First-principles data

r²SCAN+rVV10 run on Na1 Pa2 Te6 Tl3 (C2/m) finished: formation energy relative to the convex hull = 38 meV/atom, E_coh = 3.88 eV atom⁻¹, crystallographic density Dx = 7.30 g/cc, ΔEf with SOC = -0.767 eV atom⁻¹
r²SCAN+U run on Zn2V3O8 (C2/m) finished: b-axis hole effective mass = 5.0 m_0, hole mass 19° off the c-axis = 7.0 m_0, hole effective mass at 19° from the a* axis = 32 m_0
r²SCAN run on As1 F12 Rb6 (R-3) finished: unsigned quadrupole coupling constant (QCC) of As = 1.48 MHz, highest nuclear quadrupole resonance frequency of arsenic = 0.739 MHz
r²SCAN + SOC run on Bi2 Mg1 O6 Pb1 (R3) finished: r2SCAN band gap with spin-orbit coupling = 2.50 eV
r²SCAN+rVV10 run on MnTeS (P3m1) finished: interband imaginary permittivity ε″ at 0.5 eV = 16, interband imaginary permittivity ε″ at 0.75 eV = 15, interband imaginary permittivity ε″ at 1 eV = 16, interband imaginary permittivity ε″ at 1.25 eV = 18, interband imaginary permittivity ε″ at 1.5 eV = 13, interband imaginary permittivity ε″ at 2 eV = 16
r²SCAN run on Mo2 Ni6 Rh1 (C2/m) finished: CIE L* = 87, a* (CIELAB colour) = 0.00, b* value = 0.00, chroma in the CIE L*a*b* colour space = 0.00
r²SCAN run on Ce2 Mo1 N6 W1 (P21/c) finished: theoretical band gap including spin-orbit coupling = 0.00 eV
r²SCAN run on La3Ag4Si2 (C2/m) finished: zz component of the Si electric-field-gradient tensor in its principal axis system = 0.86 ×10²¹ V/m², ηQ(Si) = 1
r²SCAN+rVV10 run on Bi2 K3 Se6 Tl1 (C2/m) finished: theoretical minimum vertical gap between the valence and conduction bands = 1.33 eV, theoretical band gap including spin-orbit coupling = 1.01 eV
r²SCAN run on Ir3Ga (Imm2) finished: CIE L* = 82, a* (CIELAB colour) = 2, b* value = -1, chroma in the CIE L*a*b* colour space = 2
r²SCAN run on Ag1 Cd2 O6 Pu1 (R3) finished: effective mass of electrons = 3.20 m_0
r²SCAN run on YMg2Co (P-1) finished: compression modulus = 49 GPa